* monoclinic zirconium(IV) oxide, La-for-Zr substitution paired with an O vacancy, charge 0, spin 1/2, on the O site with 3 Zr at a mean 2.09 Å, about C1 symmetry, nucleus: Zr with 6 O at 2.03 to 2.28 Å, with the most spin: r2SCAN on HSE06 geometries (remark: not checked against measurements; the sign means little, as η is near 1) quadrupole coupling eQVzz/h of ⁹¹Zr 46.0 MHz